Computed values

compound	space group	method	bulk modulus [GPa]
CdPb₂S₃	Imm2	DFT-PBEsol	44
Cd₄BeSe₂S₃	C2	DFT-PBEsol	63
Ga₃In₃As₂Sb₄	Cm	DFT-PBEsol	50
Ag₃RhCa₄	R3̄m	DFT-PBEsol	49
AlPdMg₄	I422	MACE-MPA-0 (machine-learned potential)	57
HgZnSeTe	C2	Stillinger-Weber (force field)	56
Nb2Co2Cu	P4/mbm	PET-OMat-S (machine-learned potential)	186
Pt8Te	I4/mmm	PET-OMat-S (machine-learned potential)	205
ScY₂N₃	Cmc2₁	DFT-PBEsol	142
VTaGe	Imma	PET-OMat-S (machine-learned potential)	186
Ag₄Zr	C2/m	SevenNet-l3i5 (machine-learned potential)	90
MgGa12	Im-3	DFT (r2SCAN)	49
GaInHf₈C₄Te₂	Imm2	MACE-MPA-0 (machine-learned potential)	155
WNb₂Si₃Ge₃	C2	HSEsol	200
Ga₅AlTi₈	C2/m	DFT-PBEsol	130
copper aluminum ditelluride (CuAlTe₂)	Pm	PET-MAD-S 1.6+D3(BJ) (machine-learned potential)	30
Ca2ZrPt3Ge4	P-4m2	hybrid DFT (HSE06)	110
In₂Pd₃La	P6₃/mmc	hybrid DFT (HSE06)	97
Ga₂Ag₂S₃O	C2	SevenNet-l3i5 (machine-learned potential)	58
Ni₂Co₈Fe₃	C2/m	SevenNet-0 (machine-learned potential)	156
NiMo₂	I4/mcm	MACE-MPA-0 (machine-learned potential)	249
Ni₄PtCo	Cmmm	SevenNet-0 (machine-learned potential)	260
LaCo2SiN	Cmcm	DFT (r2SCAN)	154
ScRu2P2	I4/mmm	PET-OMat-S (machine-learned potential)	184